{"compound": "Be4GeN4", "space_group": "P42/nmc", "system": "(001) surface", "method": "r2SCAN", "VBM depth below vacuum [eV]": 4.88}
{"compound": "(130) MgZn2O3 surface", "space_group": "Immm", "method": "r2SCAN", "VBM depth below vacuum [eV]": 5.09}
{"compound": "(010) LiPbB5O10 surface", "space_group": "P21/c", "method": "r2SCAN", "VBM depth below vacuum [eV]": 7.24}
{"compound": "(0001) CaIn2Se4 surface", "space_group": "R-3m", "method": "r2SCAN+rVV10", "VBM depth below vacuum [eV]": 5.44}
{"compound": "(0001) LaYI2Cl4 surface", "space_group": "R32", "method": "r2SCAN", "VBM depth below vacuum [eV]": 7.25}